Computed values

[transition-state theory on r2SCAN+rVV10] bare Ru(0001), reaction C3H8ClSi* → CH2* + C2H6ClSi* at a full inhibitor layer of chlorotrimethylsilane (bound by SiMe3Cl → SiC3H8Cl* + ½ H2; 2.5 per nm²), 1.57 nm² cell (remark: this method missed its lab check on layers' densities and losses; some of the layer's molecules broke further as it was packed; the products may lie far above their lowest places; with estimated vibrations): log10 of the reverse rate constant in s⁻¹ (250 °C) = 9.9
[ωB97M-V//r2SCAN+rVV10] OH-terminated amorphous HfO2 (6.7 OH nm⁻²), reaction SiH3Cl → SiH3* + Cl*, 1.19 nm² cell (remark: r2SCAN+rVV10 missed its lab check on barriers; a lower path may exist; an adduct forms first, over the path's highest saddle; one patch of a glass that a learned potential made): activation barrier (from the adsorbed state) = 0.11 eV, transition-state energy (relative to the separated reactants, after an earlier step) = -0.51 eV, transition-state energy of an earlier step on adsorption (relative to the separated reactants) = -0.37 eV
[transition-state theory on optB88-vdW//r2SCAN+rVV10] bare Mo(110) slab, MoF6 adsorbed on a full inhibitor layer of pyridine (bound by pyridine → C5H4N* + ½ H2; 4.6 per nm²), 1.54 nm² cell (remark: not checked against measurements; each molecule is taken to wait as the bound ion; the adsorbed precursor is ionized, so this holds only at about one per cell; with estimated vibrations): Arrhenius activation energy of molecular desorption (400 °C) = 2.13 eV, log10 of the rate constant of molecular desorption in s⁻¹ (250 °C) = -5.2, log10 of the rate constant of molecular desorption in s⁻¹ (400 °C) = -0.6, log10 of the rate constant of molecular desorption in s⁻¹ (550 °C) = 2.3
[r2SCAN+rVV10] bare W(110) slab, reaction [C2H3O2]* + Hf(MeCp)2Me2 → Me* + [C2H3O2]Hf(MeCp)2Me* (Hf(MeCp)2Me2 = dimethylbis(methylcyclopentadienyl)hafnium) at a full inhibitor layer of acetic acid (bound by AcOH → C2H3O2* + ½ H2; 7.4 per nm²), 1.48 nm² cell (remark: not checked against measurements; from a constrained structure, not a true saddle): transition-state energy (relative to the separated reactants) = 6.53 eV, activation barrier (from the adsorbed state) = 7.00 eV
[rev-vdW-DF2//r2SCAN+rVV10] amorphous SiO2 with 4.1 OH per nm², tricarbonyl(trimethylenemethane)ruthenium adsorbed on a full inhibitor layer of benzoic acid (bound by PhCOOH + OH* → C7H5O2* + H2O; 3.4 per nm²), 1.45 nm² cell (remark: not checked against measurements; one patch of a glass that a learned potential made; the slab has a lower form): molecular adsorption energy (negative if bound) = -0.50 eV
[transition-state theory on ωB97M-V//r2SCAN+rVV10] a-Si3N4 surface bearing 4.3 NH2 groups and 4.3 NH groups per nm², reaction N-[C6H12BO2]* + Hf(NMe2)4 → N-Hf(NMe2)3* + [C6H12BO2]NMe2 (Hf(NMe2)4 = tetrakis(dimethylamido)hafnium) at a full inhibitor layer of pinacolborane (bound by HBpin + H* → BC6H12O2* + H2; 1.7 per nm²), 1.16 nm² cell, gas at 10 Pa (remark: not checked against measurements; its edge-sharing tetrahedra may be unusually reactive; one patch of a glass that a learned potential made; the slab has a lower form; with estimated vibrations): log10 of the rate constant of the reaction from the adsorbed state in s⁻¹ (250 °C) = -10.6
[r2SCAN+rVV10] bare TiN(100), reaction RuO4 → RuO3* + O* at a full inhibitor layer of hexanethiol (bound by HexSH → C6H13S* + ½ H2; 5.6 per nm²), 1.78 nm² cell (remark: its electronic state is in doubt; other bonds change too; the inhibitors move aside, over an unknown barrier): reacting Ru-O distance at the transition state = 2.54 Å, reacting O-Ti distance at the transition state = 3.35 Å
[transition-state theory on rev-vdW-DF2//r2SCAN+rVV10] disordered RuO2 layer on Ru(0001), with 3.8 OH per nm² (a model of ruthenium's native oxide), reaction C6H6N* + H2 → aniline + H* at a full inhibitor layer of aniline (bound by aniline + OH* → C6H6N* + H2O; 3.8 per nm²), 1.57 nm² cell, gas at 10 Pa (remark: r2SCAN+rVV10 missed its lab check on layers' densities and losses; its electronic state is in doubt; one patch of a glass that a learned potential made): log10 of the net rate per site in s⁻¹, ignoring competing reactions (150 °C) = -4.5, log10 of the net rate per site in s⁻¹, ignoring competing reactions (250 °C) = -3.2, log10 of the net rate per site in s⁻¹, ignoring competing reactions (350 °C) = -2.3, log10 of the net rate per site in s⁻¹, ignoring competing reactions (450 °C) = -1.7